Simulation summary

Calculations on interstitial bromine (Br_{i}) diffusion in Ru (space group P63/mmc) ((001) in-plane diffusion, highest-lying saddle configuration, bromine neighboured by 7 Ru) with r²SCAN yield a shortest Br-Ru interatomic distance of 2.14 Å, a distance from Br to the nearest ideal Ru lattice site of 1.52 Å and a Br jump distance of 1.46 Å.